{"compound": "diamond (carbon)", "system": "substitutional hydrogen", "method": "DD-RSH-CAM", "remark": "this method missed its lab check on levels", "PL FWHM (300 K, electron capture, initial charge 0) [eV]": 0.29}